Computed values

(100)-oriented tetragonal BaMgAsF surface [P4/nmm], 13.1 Å film / DFT-HSE06 / electron affinity 2.09 eV
monoclinic barium bismuth oxide (BaBi2O4) [C2/m], nanosheet, 2 layers / HISS+SOC / electron affinity 1.65 eV
(010)-oriented monoclinic Zr2N2O surface [C2/m], 8.5 Å film / DFT-HSE06 / electron affinity 2.63 eV
triclinic gold gallium telluride (AuGaTe3) [P-1], (001) slab, 12.5 Å film / DFT-r2SCAN / electron affinity 4.97 eV
orthorhombic indium tin molybdenum oxide (In2SnMoO8) [Cmmm], (010) slab, 10.4 Å film / DFT-r2SCAN / electron affinity 5.86 eV
rhombohedral indium zirconium iodide (In2ZrI6) [R-3], nanosheet, 3 layers / r2SCAN+rVV10 / electron affinity 4.19 eV
(100)-oriented monoclinic InSeO3F surface [P2_1/m], 8.4 Å film / DFT-HSE06 / electron affinity 4.44 eV
monoclinic sodium lithium hafnium oxide (Na2Li2HfO4) [C2/m], (001) slab, 18.4 Å film / DFT-HSE06 / electron affinity 0.86 eV
Sb3AsS6 [Pmc21], sheet, 1 layer / DFT (LDA) (remark: doubtful) / electron affinity 4.92 eV
(001)-oriented monoclinic Ba3Si2As4 surface [C2/c], 12.9 Å film / DFT-r2SCAN / electron affinity 2.77 eV
(110)-oriented orthorhombic Bi2SeO6 surface [Ccce], 10.7 Å film / DFT-HSE06 / electron affinity 3.32 eV
triclinic HMnCl3 [P-1], nanosheet, 2 layers / DFT-r2SCAN (remark: not the ground state) / electron affinity 3.62 eV